DFT results

* Ni(acac)2 adsorbed on Al-terminated NiAl(100), acac: acetylacetonate: optB88-vdW//rev-vdW-DF2 (remark: the same calculation in rev-vdW-DF2 missed its lab check) adsorption energy E_ads (negative = bound) -6.88 eV, formation energy referenced to solid Ni and gas-phase CH4, H2O and H2 3.91 eV
* EtNH2 adsorbed on Si(111), with one H on each top Si atom, undissociated, 0.87 molecules/nm²: rev-vdW-DF2//r2SCAN+rVV10 (remark: not checked against measurements) adsorption energy (negative if bound) -0.22 eV
* SiH4 adsorbed on Si-terminated IrSi(011) (axes b < a < c) precovered with 2.5 CH2CHCH2 per nm², 1.57 nm² cell: r2SCAN+rVV10//rev-vdW-DF2 (remark: the same calculation in rev-vdW-DF2 missed its lab check on clean surfaces) adsorption energy E_ads (negative = bound) -0.24 eV
* AlH(CH3)2 adsorbed on Al/Rh-terminated RhAl(110) precovered with 15.8 Al per nm², 1.01 nm² cell: r2SCAN+rVV10//rev-vdW-DF2 (remark: the same calculation in rev-vdW-DF2 missed its lab check on clean surfaces) adsorption energy E_ads (negative = bound) -1.54 eV
* RhF6* on O-precovered Rh(111), 9.9 O nm⁻², supercell area of 1.01 nm²: rev-vdW-DF2 (remark: this method missed its lab check on clean surfaces; the layer rearranges into a higher form than its reference, and a lower one may exist; the search may have missed a lower arrangement of the layer) adsorption energy E_ads (negative = bound) -2.42 eV, change in adsorption energy relative to the clean surface (positive = weaker binding) 1.66 eV
* SiCl4 on Si-terminated tetragonal WSi2(112) with 4.0 N(CH3)2 nm⁻² preadsorbed, supercell area of 1.24 nm²: rev-vdW-DF2 (remark: this method missed its lab check on clean surfaces) adsorption energy E_ads (negative = bound) -0.36 eV, change in adsorption energy relative to the clean surface (positive = weaker binding) 0.05 eV
* CH3CHCH2* on Al/Cu-terminated θ-CuAl2(101): rev-vdW-DF2 (remark: this method missed its lab check) adsorption energy E_ads (negative = bound) -0.41 eV, formation energy referenced to gas-phase CH4 and H2 2.42 eV
* IrCl(CO)3* on O-precovered Ir(111), 7.8 O nm⁻², supercell area of 1.03 nm²: r2SCAN+rVV10//rev-vdW-DF2 (remark: the same calculation in rev-vdW-DF2 missed its lab check on clean surfaces) adsorption energy E_ads (negative = bound) -2.52 eV
* Si(OEt)4 adsorbed on Si0.5Ge0.5(100), with OH on each dimer's Si and H on its Ge, on alternate sides of the row, coverage 0.82 per nm², intact: rev-vdW-DF2//r2SCAN+rVV10 (remark: not checked against measurements; one random arrangement of the alloy) adsorption energy (negative if bound) -0.96 eV
* ZnCl2 adsorbed on W(110): optB88-vdW//rev-vdW-DF2 (remark: the same calculation in rev-vdW-DF2 missed its lab check; some starts fell apart, so it may be short-lived) adsorption energy E_ads (negative = bound) -2.23 eV, formation energy referenced to solid Zn and gas-phase HCl and H2 -3.10 eV
* RuCl4 on the (0001) surface of ruthenium precovered with 7.9 CO species per nm², supercell area of 1.02 nm²: rev-vdW-DF2 (remark: this method missed its lab check on clean surfaces) adsorption energy E_ads (negative = bound) -4.24 eV
* cyclic fragment cyclo[CH2CH2CH2CH2CH2CH2] adsorbed at the Si/Ti-terminated (131) facet of C54-TiSi2, with a < b < c: r2SCAN+rVV10//rev-vdW-DF2 (remark: the same calculation in rev-vdW-DF2 missed its lab check) adsorption energy E_ads (negative = bound) -0.87 eV, formation energy referenced to gas-phase CH4 and H2 3.47 eV